Simulation summary

At the HSE level, orthorhombic Ca5 Ge1 La1 N2 Sb1 (#47) shows a calculated energy band gap of 0.00 eV.
At the r²SCAN level, a (11-1)-oriented surface of monoclinic C4 Sc5 Zr1 (#12) shows a specific surface energy of 1.34 J/m2.
According to r2SCAN+rVV10, AsO2 (Pnma) has an E_f of -1.28 eV per atom. As measured, As2O4 (phase not stated) has a formation enthalpy of -734.8 kJ/mol (298 K).
According to r2SCAN+rVV10, tetragonal Ga2 O6 Sr3 (#139) has an electron effective mass for density of states calculations of 0.43 m0, a density of states effective mass of holes mdh of 2.25 m0, a minimum energy separation to the next conduction band for states near the CBM of 1.52 eV, an effective electron mass mn* in the direction of lowest mass of 0.33 m0, an electron effective mass in the heaviest direction of 0.90 m0 and an energy of the lowest opposite-spin conduction state above the conduction band minimum of 0.00 eV.
According to r²SCAN, an isolated Rh solute atom in hexagonal Al1 C3 Ti4 (#194) has an E_sol(Rh) of 0.09 eV, a Rh dissolution enthalpy under solute-saturated conditions of 2.04 eV and a Rh-induced volume change per dopant atom of -3.0 Å³.
At the r2SCAN+D4 level, tetragonal Ge1 Te1 Zr1 (#129) shows a mass per unit volume of 6.94 g/cc and a DOS at the Fermi level of 0.199 per eV per atom. When Ge1 Te1 Zr1 (P4/nmm) is measured, the density is 7.66 g/cm³ (tetragonal, X-ray density).
At the r²SCAN level, the (100) surface of K3Pt4In4 (I-43m) shows a work function Φ of 3.76 eV.
At the r²SCAN level, a dilute Sn solute in ScZr5N4 (C2/m) shows an E_sol(Sn) of 2.24 eV, a Sn dissolution enthalpy under solute-saturated conditions of 3.58 eV and a Sn-induced volume change per dopant atom of 0.4 Å³.
According to HSE, Li2Sn(OH)6 (P21/c) has an E_f of -1.43 eV per atom.
At the r²SCAN level, a (11-20)-oriented surface of hexagonal Ag1 Cu1 Ga2 O4 (#187) shows a non-dissociative H₂ adsorption energy with the r2SCAN functional of -0.10 eV.
At the r2SCAN+U level, Ba8LaCr7F40 (P1) (gap: own, wavelength: 589, thickness: 500) shows a calculated optical absorption edge minus bandgap of 1.23 eV, a calculated Kane energy EP of the lowest direct interband transition of 0.00 eV, a 589 nm refractive index of 1.64 and a birefringence at 589 nm of 0.021.
At the r²SCAN level, the (31-40) surface of RbMo3S3 (P63/m) shows a specific surface energy of 0.26 J/m2.
At the r2SCAN+rVV10 level, tetragonal In1 La2 Rh2 (#127) shows a mass per unit volume of 8.64 g/cc, an energy above the convex hull of competing phases of 34 meV atom⁻¹, a cohesive energy of 5.32 eV per atom and a DOS at the Fermi level of 0.57 per eV per atom.
At the GGA-PBEsol level, monoclinic Ca1 Hf15 Si16 (#8) shows a net spin moment of 0.00 μB/atom.
According to r²SCAN, a (130)-oriented surface of orthorhombic H2 Sn1 Sr3 (#63) has a specific surface energy of 0.63 J/m2.
At the HSE level, monoclinic Fe4 Gd1 O12 Y3 (#6) shows a calculated energy band gap of 3.64 eV.